Computed values

Compound  Symmetry  System  Functional  Calculated E_gap [eV]
Ba₂PdSn₆  P3̄m1  -  HSE  0.00
Cu₂InSeS₂(010) surface  Cc  17.4 Å slab  r²SCAN+D3(BJ)-ATM  0.00
EuSnF₇  P2₁  -  r²SCAN  0.88
CaMgY₂  P4/mmm  -  HSE  0.00